Within AM05, orthorhombic AlScN$_{2}$ (Pmc2$_{1}$) (Pm-ordered, unlike-pair fraction 67%) (remark: doubtful: it includes the strain energy of another functional's geometry) is found to have an energy relative to the P3m1 ordering of -47.39 meV atom⁻¹. Within PW91, trigonal AgNaCl$_{2}$ (P-3m1) (remark: doubtful: it includes the strain energy of another functional's geometry) is found to have an energy relative to the P3m1 ordering of -1.747 meV atom⁻¹. hexagonal NbSSe (P-6m2) (P-6m2-ordered, unlike-pair fraction 35%) was studied in PBE+D3(BJ), where its energy relative to the P3m1 ordering equals 0.291 meV atom⁻¹. trigonal TiZrHfN$_{3}$ (P-3m1) (P-3m1-ordered, unlike-pair fraction 0%) was studied in GGA-PBE (remark: doubtful: it includes the strain energy of another functional's geometry), where its energy relative to the P3m1 ordering equals 3.677 meV atom⁻¹. Within TPSS, trigonal WTa$_{3}$C$_{2}$ (P-3m1) (P-3m1-ordered, unlike-pair fraction 25%) (remark: doubtful: it includes the strain energy of another functional's geometry) is found to have an energy relative to the P3m1 ordering of -0.198 meV atom⁻¹. hexagonal In$_{4}$Se$_{3}$S (P-6m2) was studied in PBEsol+D3 (remark: doubtful: it includes the strain energy of another functional's geometry), where its energy relative to the P3m1 ordering equals 0.035 meV atom⁻¹. Within PET-OMAD-S (machine-learned potential), Ti2SSe3 (P-3m1) (P-3m1 order with 25% unlike pairs) (remark: doubtful: it includes the strain energy of another functional's geometry) is found to have an energy relative to the P3m1 ordering of -0.118 meV atom⁻¹. Within LDA, trigonal Zr$_{2}$CN (P-3m1) (remark: doubtful: it includes the strain energy of another functional's geometry) is found to have an energy relative to the P3m1 ordering of 15.75 meV atom⁻¹. Within RPBE, trigonal NbTaC$_{2}$ (P-3m1) (remark: doubtful: it includes the strain energy of another functional's geometry) is found to have an energy relative to the P3m1 ordering of 2.126 meV atom⁻¹. Within PBE0, trigonal W$_{2}$SSe$_{3}$ (P-3m1) (P-3m1-ordered, unlike-pair fraction 20%) (remark: doubtful: it includes the strain energy of another functional's geometry) is found to have an energy relative to the P3m1 ordering of 0.733 meV atom⁻¹. Within GGA-PBEsol, rhombohedral ScGaN$_{2}$ (R-3m) is found to have an energy relative to the P3m1 ordering of 6.644 meV atom⁻¹. Within PBE+D3(BJ), hexagonal MoSSe (P6$_{3}$mc) is found to have an energy relative to the P3m1 ordering of -4.948 meV atom⁻¹. trigonal W$_{2}$S$_{3}$Se (P-3m1) (P-3m1-ordered, unlike-pair fraction 20%) was studied in PBE+D3(BJ), where its energy relative to the P3m1 ordering equals 0.909 meV atom⁻¹. Within HSE, hexagonal Mo$_{2}$SSe$_{3}$ (P-6m2) (remark: doubtful: it includes the strain energy of another functional's geometry) is found to have an energy relative to the P3m1 ordering of 2.436 meV atom⁻¹.